Relaxed structures from a DFT study of interstitial H in amorphous In-Al-Zn oxide (In:Al:Zn = 3:1:2)

They can include metastable forms and reference structures, such as a clean host or a free molecule. Learned potentials proposed many of the starting structures, and made any amorphous part.

A periodic cell (Al11HIn33O88Zn22, charge -1), relaxed in HSE06:
155
Lattice="12.5722 0 0 0 12.5722 0 0 0 12.5722" pbc="T T T"
In 10.543 0.596 0.085
In 7.792 8.527 0.132
O 3.063 9.711 0.158
In 4.815 10.73 0.194
Zn 0.553 2.308 0.318
In 6.174 3.937 0.284
O 5.856 6.066 0.306
O 8.474 12.377 0.536
O 4.791 0.224 0.706
O 8.331 4.036 0.696
Al 4.263 6.603 0.722
O 11.099 5.851 0.914
O 1.23 11.793 1.036
O 2.423 1.983 1.088
Zn 9.036 5.982 1.096
O 6.308 9.62 1.086
O 11.373 2.15 1.238
O 3.194 5.281 1.238
Zn 11.943 7.555 1.331
O 1.302 7.696 1.338
In 6.818 0.892 1.391
Zn 9.345 10.889 1.667
O 11.214 9.271 1.79
In 2.907 0.045 1.893
Zn 3.554 3.377 1.882
O 10.953 12.023 1.948
O 5.66 2.75 1.985
O 8.293 7.816 2.098
Zn 2.826 9.166 2.107
Zn 1.688 6.046 2.212
O 4.202 7.626 2.184
In 0.043 10.721 2.313
O 3.963 10.8 2.382
In 8.753 3.311 2.664
O 0.8 4.447 2.734
In 6.198 8.41 2.724
O 8.755 1.275 2.763
In 11.413 4.995 2.937
O 9.294 5.342 2.98
In 11.078 1.199 3.098
In 10.012 8.499 3.35
O 6.371 0.149 3.375
O 11.656 7.054 3.381
O 1.427 9.564 3.442
O 8.755 10.415 3.495
O 10.648 3.158 3.741
O 3.753 4.038 3.734
O 6.129 6.61 3.739
O 2.982 0.39 3.914
Zn 5.579 2.869 3.951
In 4.186 6.104 3.989
O 0.163 12.15 4.041
In 4.898 11.455 4.061
O 7.368 3.755 4.16
O 2.156 6.455 4.204
In 0.653 7.955 4.399
O 5.966 9.614 4.4
In 8.206 12.46 4.364
In 7.852 5.83 4.458
In 1.732 4.119 4.646
Al 1.441 0.646 4.724
O 0.651 2.227 4.675
O 11.257 9.655 4.829
O 10.347 0.14 4.937
O 8.934 7.588 4.952
Al 11.536 11.396 5.119
In 7.881 9.383 5.267
Zn 11.622 3.128 5.48
O 12.504 4.866 5.575
O 5.226 2.491 5.81
Zn 8.181 3.268 5.907
O 7.816 1.341 6.019
O 4.653 5.583 6.003
O 8.03 11.22 6.146
O 4.97 11.653 6.133
O 12.356 7.67 6.271
O 1.655 0.33 6.412
O 2.721 3.645 6.494
O 7.868 5.175 6.506
Zn 9.749 1.068 6.577
O 10.086 2.993 6.604
Al 4.468 3.902 6.561
O 6.951 8.066 6.739
Al 11.416 9.191 6.723
O 11.977 11.002 6.748
Al 12.163 6.002 6.842
Zn 3.16 11.794 6.927
In 5.917 0.889 7.037
Zn 5.664 9.988 6.987
Zn 2.312 1.931 7.212
O 4.168 8.726 7.199
O 9.695 9.073 7.205
In 5.299 7.01 7.296
In 8.791 7.106 7.26
O 10.524 5.918 7.502
O 2.163 10.467 7.912
O 3.943 0.667 7.99
O 5.374 3.951 8.091
Al 0.464 10.809 8.149
In 8.757 10.865 8.088
O 10.022 0.256 8.256
Zn 7.225 4.583 8.39
O 0.436 5.693 8.375
O 12.28 9.221 8.364
In 10.355 4.073 8.475
O 6.797 10.249 8.504
Al 3.23 9.262 8.599
O 6.933 0.588 8.823
O 11.995 2.866 8.81
O 8.52 3.258 9.044
O 2.187 2.275 9.143
O 8.018 6.322 9.087
Zn 8.633 1.286 9.157
O 4.983 6.603 9.315
In 0.134 7.515 9.441
O 2.353 7.914 9.371
O 0.246 11.961 9.407
In 1.064 3.972 9.498
Al 3.278 0.97 9.583
In 11.571 1.008 9.637
O 4.294 9.909 9.771
In 4.702 3.754 10.018
O 2.92 4.956 10.004
Al 3.385 6.66 10.04
Al 5.987 9.975 10.011
O 9.319 10.814 10.022
O 4.674 1.717 10.33
O 10.82 7.872 10.306
Zn 9.553 6.503 10.396
O 10.333 4.693 10.626
Zn 6.279 0.709 10.663
O 6.623 4.422 10.734
In 6.592 6.547 10.761
O 9.767 1.54 10.852
O 6.613 8.61 10.939
O 2.814 0.079 11.008
In 10.82 9.778 11.047
In 8.675 3.345 11.249
O 0.685 6.631 11.237
O 6.253 11.326 11.195
O 0.372 9.748 11.334
Zn 8.23 11.302 11.521
In 1.034 11.747 11.472
O 12.455 0.961 11.576
O 0.78 3.888 11.657
Zn 11.9 5.257 11.819
O 3.525 7.023 11.752
H 11.066 11.533 11.807
O 7.004 1.982 12.048
O 8.415 6.691 11.959
In 1.777 8.316 11.953
O 4.185 3.56 12.111
Zn 2.495 4.686 12.056
Zn 3.785 1.554 12.165
O 9.279 9.868 12.528

A periodic cell (Al11HIn33O88Zn22, charge -1), relaxed in r2SCAN:
155
Lattice="12.5722 0 0 0 12.5722 0 0 0 12.5722" pbc="T T T"
In 7.841 8.623 0.057
O 3.051 9.756 0.085
In 10.418 0.74 0.24
In 6.169 3.996 0.162
In 4.846 10.757 0.189
O 5.882 6.147 0.269
H 9.771 2.498 0.495
O 8.413 12.348 0.513
O 4.828 0.262 0.703
O 8.212 4.237 0.702
Al 4.295 6.65 0.715
O 11.072 5.864 0.925
Zn 0.845 2.931 1.023
Zn 8.975 6.072 1.111
O 6.399 9.729 1.089
O 1.266 11.778 1.057
O 11.988 1.776 1.284
O 2.614 2.068 1.263
O 3.286 5.301 1.299
Zn 11.944 7.558 1.299
O 1.308 7.691 1.311
In 6.827 0.94 1.357
Zn 9.292 10.895 1.662
O 11.212 9.26 1.76
In 2.933 0.07 1.905
O 5.75 2.81 1.973
Zn 3.812 3.409 1.994
O 8.319 7.864 2.039
O 10.873 12.012 2.011
O 4.209 7.717 2.14
Zn 2.816 9.213 2.063
Zn 1.695 6.036 2.166
In 0.011 10.729 2.289
O 3.999 10.812 2.345
O 0.771 4.369 2.547
In 8.734 3.325 2.586
O 8.63 1.276 2.696
In 6.221 8.454 2.689
In 11.384 5.047 2.967
O 9.28 5.367 3.002
In 11.367 1.183 3.155
In 10.006 8.497 3.333
O 11.681 7.077 3.376
O 1.439 9.584 3.413
O 6.252 0.365 3.498
O 8.721 10.436 3.482
O 10.666 3.128 3.617
O 6.124 6.622 3.671
O 3.698 4.05 3.81
In 4.173 6.106 3.938
O 2.999 0.329 3.964
Zn 5.854 2.437 3.962
O 2.1 6.424 4.139
In 4.866 11.48 4.085
O 0.19 12.12 4.06
O 7.41 3.696 4.183
In 8.21 12.505 4.328
In 0.66 7.993 4.413
O 5.956 9.644 4.388
In 7.805 5.801 4.466
O 0.596 2.18 4.569
In 1.725 4.094 4.6
Al 1.462 0.621 4.756
O 11.26 9.649 4.821
O 10.365 0.173 4.903
O 8.923 7.578 4.927
Al 11.513 11.395 5.11
In 7.887 9.396 5.263
Zn 11.569 3.137 5.413
O 12.466 4.876 5.46
O 5.168 2.372 5.758
O 4.645 5.546 5.934
O 7.82 1.389 6.029
Zn 8.168 3.314 5.98
O 8.002 11.267 6.097
O 4.959 11.623 6.165
O 12.348 7.668 6.303
Al 4.451 3.844 6.439
O 1.634 0.357 6.453
Zn 9.749 1.095 6.529
O 2.685 3.605 6.462
O 7.781 5.188 6.536
O 10.12 3.01 6.619
O 6.944 8.068 6.708
Al 11.402 9.208 6.744
O 11.956 11.031 6.743
Al 12.133 5.97 6.806
Zn 5.643 9.911 6.937
Zn 3.159 11.791 6.932
In 5.902 0.855 7.049
O 4.169 8.636 7.14
O 9.668 9.092 7.174
Zn 2.32 1.932 7.282
In 5.336 6.923 7.253
In 8.78 7.094 7.255
O 10.492 5.861 7.448
O 2.155 10.377 7.744
O 3.909 0.622 8.047
O 5.349 3.896 7.997
Al 0.516 10.851 8.092
In 8.707 10.904 8.053
O 9.962 0.198 8.162
O 0.364 5.617 8.363
O 12.261 9.293 8.389
In 10.422 4.034 8.536
Zn 7.188 4.556 8.515
Al 3.222 9.22 8.51
O 6.771 10.236 8.461
O 6.958 0.536 8.806
O 11.983 2.711 9
Zn 8.615 1.344 9.102
O 8.554 3.292 9.121
O 8.028 6.344 9.093
O 2.32 2.379 9.196
O 4.964 6.64 9.277
O 2.327 7.911 9.343
O 0.534 12.093 9.304
In 0.107 7.514 9.409
In 11.44 0.712 9.628
Al 3.258 0.95 9.644
In 1.011 3.937 9.602
O 4.241 9.967 9.674
In 4.593 3.706 9.909
O 2.862 4.98 9.975
Al 3.374 6.657 9.995
Al 5.937 10.018 9.965
O 9.34 10.859 9.982
O 10.803 7.912 10.263
O 4.69 1.667 10.367
Zn 9.572 6.511 10.388
O 6.489 4.477 10.598
Zn 6.339 0.753 10.655
O 9.77 1.438 10.746
O 10.4 4.715 10.657
In 6.578 6.591 10.738
O 6.54 8.668 10.938
In 10.874 9.874 10.986
O 2.707 0.21 11.135
O 6.242 11.361 11.148
O 0.674 6.604 11.203
O 0.389 9.671 11.266
In 8.871 3.265 11.406
Zn 8.238 11.365 11.45
In 1.076 11.628 11.521
O 11.555 12.089 11.499
O 3.51 6.984 11.732
O 0.831 3.903 11.818
Zn 11.92 5.28 11.851
O 8.428 6.768 11.919
In 1.792 8.28 11.92
O 7.058 2.04 12.008
O 4.175 3.598 12.058
Zn 2.563 4.759 12.064
Zn 3.804 1.627 12.214
O 9.369 9.962 12.476

A periodic cell (Al11HIn33O88Zn22, charge -1), relaxed in HSE06:
155
Lattice="12.5722 0 0 0 12.5722 0 0 0 12.5722" pbc="T T T"
In 7.851 8.623 0.058
O 3.102 9.707 0.095
In 6.173 3.995 0.158
In 4.859 10.75 0.209
In 10.418 0.754 0.255
O 5.875 6.141 0.264
H 9.778 2.5 0.497
O 8.423 12.354 0.516
O 4.827 0.249 0.698
O 8.216 4.22 0.691
Al 4.29 6.638 0.714
O 11.071 5.881 0.917
Zn 0.852 2.934 1.018
Zn 8.969 6.065 1.098
O 6.386 9.686 1.078
O 1.288 11.745 1.058
In 6.829 0.945 1.346
O 11.998 1.774 1.289
O 2.619 2.058 1.269
O 3.281 5.293 1.292
Zn 11.944 7.576 1.316
O 1.302 7.68 1.298
Zn 9.315 10.903 1.662
O 11.204 9.272 1.794
In 2.936 0.062 1.906
O 5.755 2.806 1.969
Zn 3.822 3.411 1.995
O 8.319 7.862 2.037
O 10.89 12.029 2.018
Zn 2.827 9.204 2.071
Zn 1.712 6.037 2.176
O 4.21 7.687 2.151
In 0.014 10.732 2.295
O 3.999 10.817 2.354
In 8.741 3.318 2.576
O 0.757 4.38 2.554
O 8.587 1.284 2.696
In 6.219 8.419 2.674
In 11.374 5.051 2.926
O 9.276 5.356 2.993
In 11.407 1.187 3.16
In 9.999 8.501 3.348
O 11.665 7.068 3.382
O 1.418 9.558 3.403
O 6.256 0.341 3.502
O 8.721 10.434 3.478
O 10.674 3.128 3.591
O 6.121 6.614 3.688
O 3.674 4.074 3.803
O 2.991 0.314 3.954
Zn 5.9 2.409 3.966
In 4.172 6.104 3.954
O 2.105 6.436 4.141
In 4.875 11.467 4.086
O 0.19 12.101 4.066
O 7.434 3.693 4.175
O 5.955 9.634 4.343
In 8.216 12.487 4.322
In 0.653 7.973 4.405
O 0.591 2.164 4.549
In 7.808 5.792 4.453
In 1.718 4.089 4.595
Al 1.461 0.61 4.749
O 11.254 9.637 4.835
O 10.374 0.169 4.891
O 8.894 7.588 4.918
Al 11.508 11.382 5.114
In 7.844 9.386 5.241
Zn 11.551 3.157 5.394
O 12.49 4.858 5.491
O 5.186 2.403 5.761
O 7.808 1.365 6.009
Zn 8.189 3.301 5.963
O 4.639 5.573 5.953
O 8.058 11.226 6.094
O 4.967 11.635 6.164
O 12.359 7.649 6.291
O 1.635 0.36 6.439
O 2.696 3.606 6.438
Al 4.454 3.865 6.442
Zn 9.735 1.07 6.519
O 7.804 5.19 6.513
O 10.12 2.985 6.62
O 6.943 8.087 6.731
Al 11.418 9.185 6.74
O 11.95 11.014 6.748
Al 12.14 5.96 6.818
Zn 3.155 11.803 6.935
In 5.883 0.882 7.046
Zn 5.649 9.956 7.01
O 4.171 8.673 7.148
In 8.778 7.08 7.24
O 9.703 9.043 7.207
Zn 2.32 1.941 7.266
In 5.319 6.963 7.254
O 10.497 5.843 7.45
O 2.161 10.399 7.78
O 3.891 0.643 8.044
O 5.342 3.913 8.004
In 8.768 10.845 8.044
Al 0.509 10.841 8.098
O 9.934 0.192 8.164
O 0.367 5.62 8.378
O 12.292 9.265 8.375
In 10.413 4.026 8.535
Zn 7.188 4.566 8.515
Al 3.23 9.236 8.529
O 6.816 10.279 8.491
O 6.896 0.627 8.81
O 11.955 2.718 9.033
Zn 8.59 1.343 9.089
O 8.554 3.3 9.118
O 8.024 6.355 9.081
O 2.263 2.369 9.177
O 4.961 6.656 9.273
O 0.475 12.079 9.307
In 0.116 7.508 9.409
O 2.341 7.926 9.356
In 11.404 0.713 9.629
Al 3.223 0.97 9.636
In 1 3.932 9.61
O 4.281 9.982 9.66
In 4.606 3.719 9.917
O 2.869 4.973 9.956
Al 3.372 6.654 9.993
Al 5.967 10.03 9.981
O 9.378 10.85 9.98
O 10.826 7.908 10.28
O 4.644 1.688 10.368
Zn 9.565 6.521 10.38
O 6.481 4.495 10.6
Zn 6.29 0.76 10.659
O 9.739 1.431 10.744
O 10.387 4.719 10.657
In 6.576 6.601 10.733
O 6.567 8.671 10.932
In 10.881 9.86 10.997
O 2.667 0.223 11.117
O 0.686 6.623 11.196
O 6.258 11.366 11.167
O 0.387 9.695 11.305
In 8.872 3.258 11.396
Zn 8.264 11.371 11.445
In 1.039 11.661 11.524
O 11.545 12.126 11.511
O 3.498 6.96 11.732
O 0.835 3.921 11.813
Zn 11.919 5.298 11.841
O 8.417 6.776 11.912
In 1.797 8.289 11.925
O 7.047 2.045 12.006
Zn 2.575 4.775 12.046
O 4.186 3.604 12.06
Zn 3.788 1.628 12.214
O 9.375 9.955 12.475

A periodic cell (Al11HIn33O88Zn22, charge -1), relaxed in r2SCAN:
155
Lattice="12.5722 0 0 0 12.5722 0 0 0 12.5722" pbc="T T T"
O 2.897 9.924 0.045
In 10.2 0.495 0.056
In 6.217 3.963 0.106
In 7.847 8.592 0.061
In 4.793 10.737 0.196
O 5.895 6.13 0.255
O 8.297 12.21 0.591
O 4.78 0.242 0.7
O 8.229 4.281 0.654
Al 4.319 6.666 0.693
O 10.181 2.449 0.783
Zn 0.93 2.972 1.044
O 11.12 5.995 0.951
Zn 9.032 6.098 1.107
O 6.366 9.695 1.053
O 1.16 11.937 1.1
O 2.686 2.106 1.281
O 3.266 5.349 1.259
O 1.296 7.778 1.323
In 6.726 0.89 1.358
Zn 11.927 7.714 1.361
Zn 9.381 10.786 1.711
In 2.914 0.1 1.924
O 11.164 9.432 1.871
O 5.772 2.792 1.963
Zn 3.866 3.473 1.997
O 8.351 7.879 2.046
O 10.827 12.289 1.985
O 4.207 7.746 2.111
Zn 2.773 9.229 2.066
Zn 1.724 6.131 2.186
O 3.965 10.814 2.327
In 11.907 1.606 2.43
In 8.94 3.281 2.434
In 12.566 10.867 2.406
H 9.364 0.704 2.462
O 0.813 4.467 2.559
In 6.232 8.441 2.669
O 8.571 1.174 2.799
In 11.442 5.128 3.04
O 9.346 5.361 2.977
O 11.715 7.171 3.398
In 10.011 8.502 3.429
O 1.434 9.647 3.433
O 6.242 0.33 3.509
O 10.804 3.098 3.519
O 8.711 10.388 3.529
O 6.158 6.596 3.638
O 3.717 4.137 3.797
Zn 5.935 2.443 3.946
O 2.965 0.286 3.986
In 4.189 6.178 3.966
O 7.578 3.582 4.072
In 4.815 11.465 4.09
O 0.143 12.151 4.133
O 2.122 6.524 4.167
In 7.83 5.709 4.413
O 5.908 9.617 4.36
In 0.668 8.085 4.486
In 8.13 12.398 4.487
O 0.722 2.257 4.608
In 1.758 4.156 4.618
Al 1.432 0.637 4.783
O 8.911 7.515 4.946
O 11.288 9.65 4.877
O 10.172 12.568 5.05
Al 11.467 11.429 5.163
Zn 11.61 3.035 5.326
In 7.814 9.305 5.269
O 12.427 4.898 5.401
O 5.189 2.414 5.711
Zn 8.231 3.261 5.933
O 4.678 5.585 5.946
O 7.799 1.358 6.093
O 7.751 11.149 6.18
O 4.91 11.681 6.157
Al 4.482 3.876 6.423
O 12.352 7.679 6.364
O 1.608 0.407 6.489
O 2.718 3.664 6.479
O 7.813 5.114 6.484
Zn 9.788 1.081 6.563
O 10.185 2.981 6.584
O 6.966 8.032 6.745
Al 12.128 5.955 6.787
Al 11.389 9.229 6.793
O 11.951 11.043 6.791
Zn 3.12 11.828 6.931
Zn 5.658 10.039 6.967
In 5.865 0.917 7.076
O 4.202 8.715 7.132
In 8.783 7.043 7.235
O 9.652 9.09 7.191
Zn 2.314 1.991 7.278
In 5.317 6.98 7.269
O 10.499 5.841 7.451
O 2.144 10.378 7.725
O 5.366 3.844 7.986
O 3.891 0.644 8.058
Al 0.52 10.859 8.117
In 8.66 10.89 8.073
O 9.934 0.183 8.215
O 0.368 5.582 8.342
In 10.449 4.008 8.514
Zn 7.199 4.505 8.529
Al 3.214 9.232 8.496
O 12.238 9.317 8.454
O 6.739 10.204 8.526
O 6.943 0.529 8.821
O 12.002 2.69 9.024
Zn 8.588 1.373 9.105
O 8.036 6.304 9.081
O 2.362 2.441 9.208
O 8.605 3.3 9.15
O 4.958 6.653 9.274
O 2.322 7.896 9.282
O 0.586 12.1 9.325
In 0.127 7.485 9.381
In 11.469 0.694 9.611
In 1.003 3.953 9.637
Al 3.243 0.968 9.658
O 4.185 9.942 9.725
In 4.556 3.7 9.887
O 2.86 5.01 10.025
Al 3.377 6.689 10.007
Al 5.882 9.984 10.001
O 9.281 10.832 10.011
O 10.828 7.848 10.254
O 4.694 1.66 10.38
Zn 9.577 6.461 10.366
O 6.435 4.473 10.557
Zn 6.352 0.763 10.669
O 9.765 1.412 10.741
O 10.493 4.711 10.672
In 6.586 6.571 10.724
In 10.866 9.831 10.902
O 6.535 8.647 10.953
O 2.669 0.257 11.152
O 0.742 6.585 11.179
O 6.18 11.348 11.164
O 0.357 9.643 11.283
Zn 8.127 11.226 11.479
O 11.574 12.036 11.456
In 9.104 3.26 11.551
In 1.128 11.56 11.563
O 3.559 7.105 11.723
O 0.833 3.895 11.866
Zn 11.959 5.345 11.909
O 8.448 6.76 11.903
In 1.788 8.29 11.92
O 7.125 1.99 12.051
O 4.196 3.6 12.066
Zn 2.578 4.75 12.069
Zn 3.801 1.641 12.214
O 9.402 9.928 12.472

A periodic cell (Al11HIn33O88Zn22, charge -1), relaxed in HSE06:
155
Lattice="12.5722 0 0 0 12.5722 0 0 0 12.5722" pbc="T T T"
In 10.165 0.5 0.054
In 6.221 3.959 0.099
In 7.855 8.584 0.069
O 2.959 9.859 0.075
O 5.894 6.124 0.25
In 4.807 10.731 0.217
O 8.231 4.265 0.64
O 8.289 12.208 0.589
O 4.776 0.232 0.694
Al 4.318 6.652 0.691
O 10.168 2.442 0.78
O 11.121 6.01 0.945
Zn 0.959 2.984 1.036
O 6.358 9.658 1.044
Zn 9.031 6.094 1.097
O 1.185 11.898 1.094
O 2.702 2.101 1.285
O 3.267 5.34 1.254
O 1.29 7.763 1.308
In 6.718 0.891 1.353
Zn 11.932 7.73 1.381
Zn 9.392 10.79 1.717
In 2.914 0.095 1.921
O 11.16 9.447 1.903
O 5.78 2.789 1.965
Zn 3.879 3.48 2
O 8.347 7.878 2.048
O 10.829 12.307 1.971
O 4.211 7.716 2.121
Zn 2.782 9.225 2.069
Zn 1.749 6.134 2.197
O 3.971 10.826 2.338
In 11.881 1.633 2.366
In 8.936 3.277 2.426
In 12.568 10.88 2.413
H 9.355 0.706 2.462
O 0.807 4.482 2.566
In 6.223 8.414 2.654
O 8.566 1.171 2.802
In 11.435 5.134 2.997
O 9.34 5.352 2.965
O 11.697 7.165 3.404
In 10.007 8.51 3.446
O 1.412 9.623 3.418
O 6.255 0.314 3.508
O 10.806 3.114 3.488
O 8.707 10.377 3.533
O 6.157 6.603 3.672
O 3.702 4.163 3.795
O 2.95 0.277 3.973
Zn 5.967 2.428 3.952
In 4.19 6.181 3.987
O 7.596 3.583 4.062
In 4.822 11.467 4.088
O 0.138 12.121 4.149
O 2.132 6.544 4.168
O 5.897 9.612 4.32
In 7.837 5.704 4.4
In 0.663 8.068 4.476
In 8.132 12.37 4.496
O 0.728 2.256 4.604
In 1.754 4.146 4.613
Al 1.418 0.632 4.767
O 8.892 7.523 4.937
O 11.288 9.626 4.898
O 10.165 12.528 5.064
In 7.762 9.278 5.241
Al 11.466 11.402 5.178
Zn 11.609 3.043 5.297
O 12.45 4.883 5.42
O 5.204 2.455 5.716
Zn 8.258 3.248 5.914
O 4.667 5.622 5.973
O 7.785 1.338 6.074
O 4.918 11.713 6.149
O 7.774 11.093 6.186
Al 4.482 3.906 6.433
O 12.373 7.655 6.354
O 1.605 0.408 6.469
O 2.727 3.672 6.462
O 7.843 5.112 6.456
Zn 9.771 1.055 6.563
O 10.195 2.95 6.575
Al 12.141 5.94 6.793
O 6.98 8.035 6.765
Al 11.412 9.197 6.797
O 11.947 11.016 6.806
Zn 3.115 11.844 6.926
Zn 5.683 10.11 7.015
In 5.843 0.961 7.075
O 4.228 8.773 7.146
In 8.788 7.022 7.22
O 9.694 9.035 7.233
Zn 2.309 1.998 7.255
In 5.306 7.029 7.276
O 10.509 5.821 7.449
O 2.159 10.405 7.764
O 5.362 3.864 7.994
O 3.872 0.669 8.053
Al 0.519 10.844 8.128
In 8.716 10.812 8.066
O 9.895 0.167 8.224
O 0.369 5.577 8.356
O 12.28 9.282 8.443
In 10.444 3.997 8.502
Zn 7.203 4.513 8.532
Al 3.23 9.251 8.515
O 6.775 10.248 8.561
O 6.872 0.626 8.828
Zn 8.556 1.371 9.101
O 11.969 2.691 9.056
O 8.611 3.305 9.133
O 8.041 6.311 9.072
O 2.3 2.428 9.183
O 4.963 6.668 9.273
O 2.342 7.904 9.278
O 0.523 12.088 9.327
In 0.146 7.472 9.379
In 11.425 0.693 9.608
Al 3.206 0.989 9.645
In 0.992 3.943 9.643
O 4.213 9.944 9.738
In 4.573 3.716 9.894
O 2.871 5.001 9.996
Al 3.379 6.684 10.001
Al 5.903 9.988 10.019
O 9.316 10.806 10.011
O 10.864 7.842 10.28
O 4.643 1.684 10.38
Zn 9.579 6.474 10.358
O 6.438 4.487 10.559
Zn 6.295 0.767 10.679
O 9.726 1.413 10.746
O 10.485 4.715 10.674
In 6.592 6.577 10.721
O 6.568 8.647 10.948
In 10.873 9.812 10.928
O 2.631 0.266 11.131
O 0.763 6.606 11.171
O 6.189 11.347 11.182
O 0.36 9.676 11.324
In 9.116 3.268 11.545
Zn 8.139 11.211 11.47
O 11.55 12.075 11.463
In 1.074 11.611 11.553
O 3.546 7.073 11.722
O 0.845 3.919 11.853
Zn 11.965 5.368 11.898
O 8.444 6.765 11.897
In 1.796 8.302 11.925
Zn 2.594 4.78 12.044
O 7.096 1.987 12.06
O 4.208 3.612 12.064
Zn 3.784 1.646 12.212
O 9.402 9.919 12.478
